* amorphous SiO2 with 4.1 OH per nm², reaction O-H* + SiI4 → O-SiI3* + HI (first ligand exchange), 1.45 nm² cell: HSE06-D3(BJ)//r²SCAN+rVV10 with a ωB97M-V cluster correction (remark: r2SCAN+rVV10 missed its lab check on barriers; one patch of a glass that a learned potential made) transition-state energy above the adsorbed reactants 1.44 eV, relative energy of the TS (separated reactants = 0) 0.32 eV, reverse activation barrier Ea,r with respect to the adsorbed products 1.34 eV, overall Ea (max. rise from any state to a later state, incl. desorption) 1.44 eV
* clean Ge(111)-2×2 with adatoms, reaction SnCl4(g) → SnCl3* + Cl* (dissociative adsorption; SnCl3 goes to the Ge rest atom and Cl to the Ge adatom) at an adatom and the nearest rest atom (bare Ge and bare Ge), 1.66 nm² cell: HSE06-D3(BJ)//r²SCAN+rVV10 (remark: r2SCAN+rVV10 missed its lab check on barriers) transition-state energy relative to the adsorbed state 0.04 eV, saddle-point energy relative to the separated reactants -1.42 eV, energy barrier of the reverse step 0.99 eV